First-principles data

Calculations on Cr₄NiMgO₈ (#216) ((111) in-plane biaxial strain of +3.6%) with PET-OMat-S (machine-learned potential) yield an energy relative to the unstrained cell of 25.66 meV/atom and a mean in-plane stress, positive in tension of 10.04 GPa.
Calculations on Ni₃Pd₃FeMn (#99) ((001) in-plane biaxial strain of -1.5%) with MACE-MPA-0 (machine-learned potential) yield an energy relative to the unstrained cell of 3.395 meV/atom and a mean in-plane stress, positive in tension of -2.902 GPa.
Calculations on wurtzite aluminum arsenide ((0001) in-plane biaxial strain of +1%) with PBE+D3(BJ) yield an energy relative to the unstrained cell of 2.188 meV/atom and a mean in-plane stress, positive in tension of 1.557 GPa.
With rigid-ion Morse (force field), we obtain for alumina (Al₂O₃) (#148) (ε_[0001] = +2%, uniaxial) an energy relative to the unstrained cell of 3.476 meV/atom and a uniaxial stress, positive in tension of 6.425 GPa.
Calculations on a sheet of PbSn₃S₂Se₂ (biaxial strain ε_∥ = -1.5%) with PBEsol yield an energy relative to the unstrained cell of 4.249 meV/atom and a mean in-plane stress, positive in tension of -1.019 N/m.
With PET-OMAD-S (machine-learned potential), we obtain for ordered Ge₀.₂Si₀.₈C (#8) (+3% [010] uniaxial strain, lateral dimensions fixed) an energy relative to the unstrained cell of 12.96 meV/atom and a uniaxial stress, positive in tension of 12.74 GPa.
Calculations on SnTiS₄ (#156) (-2.25% [112̄0] uniaxial strain, lateral dimensions fixed) with SevenNet-0+D3(BJ) (machine-learned potential) yield an energy relative to the unstrained cell of 3.994 meV/atom and a uniaxial stress, positive in tension of -2.875 GPa.
With MACE-MPA-0 (machine-learned potential), we obtain for YLuTa2O8 (P2) (+3% biaxial strain in the (001) plane, other dimensions held) an energy relative to the unstrained cell of 16.99 meV/atom and a mean in-plane stress, positive in tension of 7.300 GPa.
With rigid-ion Morse (force field), we obtain for ScAlO3 (Cm) (+2% biaxial strain in the (100) plane, other dimensions held) an energy relative to the unstrained cell of 10.65 meV/atom and a mean in-plane stress, positive in tension of 7.249 GPa.
Calculations on Bi₄AsO₄I (#12) (ε_[001] = +1.5%, uniaxial) with SevenNet-0 (machine-learned potential) yield an energy relative to the unstrained cell of 0.846 meV/atom and a uniaxial stress, positive in tension of 0.853 GPa.
With PBEsol, we obtain for Al₂GaInSb₄ (#156) ((0001) in-plane biaxial strain of -3%) an energy relative to the unstrained cell of 19.68 meV/atom and a mean in-plane stress, positive in tension of -3.610 GPa.
Calculations on HfSnSi2O8 (I-4m2) (-1% biaxial strain in the (001) plane) with PBEsol yield an energy relative to the unstrained cell of 2.791 meV/atom and a mean in-plane stress, positive in tension of -3.879 GPa.
Calculations on GeSi3 (R3m) (+2.4% biaxial strain in the (0001) plane) with PBEsol (remark: doubtful) yield an energy relative to the unstrained cell of 14.55 meV/atom.
Calculations on Zn2SSe (P3m1) (+2% biaxial strain in the (0001) plane, other dimensions held) with PBE yield an energy relative to the unstrained cell of 6.961 meV/atom and a mean in-plane stress, positive in tension of 2.773 GPa.
With r2SCAN, we obtain for NbLa₃O₇ (#63) ((001) in-plane biaxial strain of -1.2%) an energy relative to the unstrained cell of 3.790 meV/atom and a mean in-plane stress, positive in tension of -3.208 GPa.
With MACE-MPA-0 (machine-learned potential), we obtain for ZnCdMg₂O₄ (#123) ((110) in-plane biaxial strain of +2%) an energy relative to the unstrained cell of 7.187 meV/atom and a mean in-plane stress, positive in tension of 5.141 GPa.
Calculations on ordered Si₀.₂₅Ge₀.₇₅ (#156) ((0001) in-plane biaxial strain of -0.75%) with Tersoff (force field) yield an energy relative to the unstrained cell of 1.507 meV/atom and a mean in-plane stress, positive in tension of -1.482 GPa.
With PET-OMat-S (machine-learned potential), we obtain for Co3Cu2 (P3m1) (-2% biaxial strain in the (0001) plane) an energy relative to the unstrained cell of 11.28 meV/atom and a mean in-plane stress, positive in tension of -8.374 GPa.
Calculations on ZrPtS4 (P2/m) (+4.5% shear strain between [010] and [001]) with PBE+D3(BJ) yield an energy relative to the unstrained cell of 4.485 meV/atom and a shear stress of 1.623 GPa.
With PBE, we obtain for Ba2TiSnO6 (P4/mmm) (-1.2% uniaxial strain along [001]) an energy relative to the unstrained cell of 1.523 meV/atom and a uniaxial stress, positive in tension of -2.820 GPa.
Calculations on ZnS (P3m1) (-2.4% biaxial strain in the (0001) plane) with PBE yield an energy relative to the unstrained cell of 11.51 meV/atom and a mean in-plane stress, positive in tension of -3.681 GPa.
With PBEsol, we obtain for anatase-type zirconia (ε_[001] = -1.5%, uniaxial) an energy relative to the unstrained cell of 1.384 meV/atom and a uniaxial stress, positive in tension of -1.922 GPa.
With PET-OMAD-S (machine-learned potential), we obtain for Sn₂Pb₂SeSTe₂ (#6) ((001) in-plane biaxial strain of +0.5%) an energy relative to the unstrained cell of 0.263 meV/atom and a mean in-plane stress, positive in tension of 0.291 GPa.
Calculations on AlGa₃In₂As₆ (#8) (ε_[100] = -2%, uniaxial) with PBEsol yield an energy relative to the unstrained cell of 3.418 meV/atom and a uniaxial stress, positive in tension of -2.184 GPa.
Calculations on Zn₄ZrSrSb₄ (#10) ((001) in-plane biaxial strain of +1.5%) with PET-OMat-S (machine-learned potential) yield an energy relative to the unstrained cell of 1.382 meV/atom and a mean in-plane stress, positive in tension of 0.567 GPa.
With EAM (force field), we obtain for Al₅Cu₆ (#15) ((001) in-plane biaxial strain of +3%) an energy relative to the unstrained cell of 10.90 meV/atom and a mean in-plane stress, positive in tension of 4.197 GPa.
Calculations on Bi₃SbPO₄Cl (#8) ((001) in-plane biaxial strain of +2.4%) with PBE yield an energy relative to the unstrained cell of 5.648 meV/atom and a mean in-plane stress, positive in tension of 2.061 GPa.
Calculations on Al₃Mg (#65) ((001) in-plane biaxial strain of +1.5%) with r2SCAN (remark: doubtful) yield an energy relative to the unstrained cell of 1.820 meV/atom.
With PBEsol, we obtain for GaInS₃ (#12) ((001) in-plane biaxial strain of -0.5%) an energy relative to the unstrained cell of 0.579 meV/atom and a mean in-plane stress, positive in tension of -0.696 GPa.
Calculations on TaW3C2 (P63/mmc) (-1.5% biaxial strain in the (10-10) plane) with PET-OMat-S (machine-learned potential) yield an energy relative to the unstrained cell of 6.983 meV/atom and a mean in-plane stress, positive in tension of -6.024 GPa.
With PET-MAD-S 1.6 (machine-learned potential), we obtain for rhombohedral antimony ((0001) in-plane biaxial strain of +0.75%) an energy relative to the unstrained cell of 0.799 meV/atom and a mean in-plane stress, positive in tension of 0.562 GPa.
Calculations on alpha-bismuth ferrite (ε_[0001] = -1%, uniaxial) with MACE-MPA-0 (machine-learned potential) yield an energy relative to the unstrained cell of 0.482 meV/atom and a uniaxial stress, positive in tension of -1.192 GPa.